The reaction O-H* + SiMe2(tBu)(NMe2) → O-SiMe2(tBu)* + HNMe2 (SiMe2(tBu)(NMe2) = (tert-butyl)(dimethylamino)dimethylsilane) on amorphous Al$_{2}$O$_{3}$ surface with an OH density of 7.2 nm⁻² (1.11 nm² of surface per supercell) was studied in rev-vdW-DF2//r2SCAN+rVV10 (remark: r2SCAN+rVV10 missed its lab check on barriers; one patch of a glass that a learned potential made; the saddle may be that of another motion; the slab has a lower form), where its reaction barrier from the adsorbed state equals 1.21 eV and its E$_{TS}$ relative to the separated reactants equals 0.22 eV.
The reaction GeH4(g) + Cl* → GeH3* + HCl(g) (exchange with a surface group; the two bonds swap partners) at a surface Si atom on Si(111) covered with adsorbed chlorine (simulation box cross-sectional area: 1.15 nm2) was studied in HSE06-D3(BJ)//r2SCAN+rVV10 with a ωB97M-V cluster correction (remark: not checked against measurements), where its reaction barrier with respect to the adsorbed initial state equals 3.42 eV, its TS energy relative to isolated reactants equals 3.25 eV, its E(TS) − E(adsorbed products) equals 2.93 eV and its overall activation energy (maximum energy increase from any state to any later state, including desorption) equals 3.42 eV.
The etch step ClF3(g) → ClF2 (near the surface, with no covalent bond to it) + F (on 1 B), where the ClF2 is held as an anion (ClF3 breaking its Cl-F bond) on monolayer h-BN (simulation box with 1.35 nm² in-plane area) was studied in HSE06-D3(BJ)//r2SCAN+rVV10 (remark: not checked against measurements; a spin crossing wasn't calculated), where its activation energy E$_{a}$ with respect to the adsorbed reactant state equals 1.17 eV, its TS energy relative to isolated reactants equals 0.94 eV and its overall energy barrier (largest rise from any state to a later one) equals 1.17 eV.
The reaction PhPO3H2 → C6H6O3P* + H* (by O-H scission, opening one of the surface's Si-O bonds; PhPO3H2 = phenylphosphonic acid) on amorphous SiO$_{2}$ surface with an OH density of 4.1 nm⁻² (1.45 nm² of surface per supercell) was studied in r2SCAN+rVV10 (remark: this method missed its lab check on barriers; one patch of a glass that a learned potential made; the slab has a lower form), where its reaction barrier from the adsorbed state equals 1.25 eV and its E$_{TS}$ relative to the separated reactants equals -0.43 eV.
The reaction O-H* + SiH4 → O-SiH3* + H2 on amorphous Si$_{2}$N$_{2}$O (1.7 NH$_{2}$/nm², 3.4 OH/nm², 3.4 NH/nm²) (1.18 nm² of surface per supercell) was studied in optB88-vdW//r2SCAN+rVV10 (remark: r2SCAN+rVV10 missed its lab check on barriers; its edge-sharing tetrahedra may be unusually reactive; one patch of a glass that a learned potential made; the slab has a lower form), where its reaction barrier from the adsorbed state equals 1.41 eV and its E$_{TS}$ relative to the separated reactants equals 1.06 eV.
Within rev-vdW-DF2//r2SCAN+rVV10, the reaction O-H* + HfCl4 → O-HfCl3* + HCl at a full inhibitor layer of acetic acid (bound by AcOH + OH* → C2H3O2* + H2O; 3.4 per nm²), less one molecule per cell, on amorphous WO$_{3}$ with 4.1 OH/nm² (model of the native oxide on W) (1.46 nm² of surface per supercell) (remark: not checked against measurements; a structure isn't fully relaxed; one patch of a glass that a learned potential made) is found to have a reaction barrier from the adsorbed state of 0.90 eV.
Within HSE06-D3(BJ)//r2SCAN+rVV10, the reaction Cl* + H* → HCl(g) (recombinative desorption) at neighbouring atoms of two dimers in one row (Ge-Cl and Ge-H) on otherwise clean Si(001)-2×1, with its top three layers of Ge (2.36 nm² cell) (remark: r2SCAN+rVV10 missed its lab check on barriers; a state with two lone dangling bonds may have a lower, spin-polarized form) is found to have an activation barrier of 1.24 eV and an overall activation energy, largest rise from any state to a later one, with desorption included of 1.66 eV.
Within ωB97M-V//r2SCAN+rVV10, the reaction O-H* + InEt3 → O-InEt2* + C2H6 (first ligand exchange) on hydroxylated ZnO (wurtzite) (0001), 5.6 bridging OH/nm^2 (slab model with a 1.08 nm² lateral cell) (remark: r2SCAN+rVV10 missed its lab check on barriers; the polar slab has an unscreened field) is found to have a forward barrier from an intermediate state of 0.92 eV, an E$_{TS}$ relative to separated reactants of -1.13 eV and a reverse activation barrier measured from the adsorbed final state of 1.33 eV.
Within r2SCAN+rVV10, the reaction N-Ta(NMe2)4* + NH3 → N-Ta(NH2)(NMe2)3* + HNMe2 (co-reactant's ligand exchange; following N-H* + Ta(NMe2)5 → N-Ta(NMe2)4* + HNMe2; the grafted Ta is bonded to one NH of the surface) on β-phase Si$_{3}$N$_{4}$(0001) with surface group densities of 6.0 nm⁻² (NH$_{2}$) and 6.0 nm⁻² (NH) (slab model with a 1.50 nm² lateral cell) (remark: this method missed its lab check on barriers) is found to have an energy barrier measured from the adsorbed state of 0.85 eV, an E$_{TS}$ relative to separated reactants of 0.50 eV, a reverse activation barrier measured from the adsorbed final state of 0.79 eV and an overall activation energy, largest rise from any state to a later one, with desorption included of 0.85 eV.
Within RPBE//r2SCAN+rVV10, the etch step *AlBr + *Br → AlBr2(g) (the Al is an adatom, and takes Br from the terrace) on Br-covered RuAl(110) (1.0 Br/nm² on the terrace) (periodic surface cell, 1.00 nm² in area) (remark: not checked against measurements; a higher saddle may lie on the way; its electronic state is in doubt; r2SCAN+rVV10's magnetism here may be an artefact) is found to have an activation barrier of 0.47 eV and a reverse reaction barrier with the products still adsorbed of 0.15 eV.
The ligand transfer F* + B(CH3)3 → CH3* + BF(CH3)2, which hands CH3 to a top Hf atom (originally bonded to 6 F) on HfF$_{4}$ surface with (100) orientation (periodic surface cell, 1.52 nm² in area) was studied in RPBE//r2SCAN+rVV10 (remark: r2SCAN+rVV10 missed its lab check on barriers), where its energy barrier from the adsorbed state equals 0.76 eV, its transition state energy with respect to the separated reactants equals 1.32 eV, its reverse reaction barrier with the products still adsorbed equals 0.19 eV and its overall energy barrier, desorption included (largest energy rise from any state to any later state) equals 1.32 eV.
The reaction CH3* + H* → CH4(g) (recombinative desorption) at two bonded surface atoms (Ga-CH3 and N-H) on otherwise clean GaN(10-10), with one Al atom in the nearest like top site that isn't bonded to the site (1.32 nm² cell) was studied in ωB97M-V//r2SCAN+rVV10 (remark: r2SCAN+rVV10 missed its lab check on barriers), where its activation barrier equals 2.61 eV and its reverse activation barrier measured from the adsorbed final state equals 1.14 eV.